{"formula": "amorphous SiO2 with 4.1 OH/nm²", "case": "band of the rock of CH2 bonded to C and N (mixed with the rock of CH3 bonded to C; one mode per cell) at the reacting site before the step (O)2Hf(NEtMe)2* + H2O → (O)2Hf(NEtMe)(OH)* + HNEtMe (earlier: Hf(NEtMe)4 binds at O-H and loses NEtMe as HNEtMe, then the grafted group loses NEtMe as HNEtMe to another O-H), in-plane cell area of 1.5 nm²", "xc": "r2SCAN+rVV10", "remark": "one small patch, and a learned potential made the glass", "relative weight of the specified vibration in the band [%]": 47}
{"formula": "otherwise hydrogen-terminated Si(110) surface", "case": "band of the symmetric Sn-Cl stretch of Cl bonded to Sn (mixed with the motion of the slab's own bonds; 2 modes per cell) at the reacting site after the step SnCl4(g) → SnCl3* + Cl* (at two bonded surface atoms (bare Si and bare Si)), in-plane cell area of 1.3 nm²", "xc": "r2SCAN+rVV10", "remark": "the product may have lower forms; less sure, as it couples to atoms that were held", "relative weight of the specified vibration in the band [%]": 43}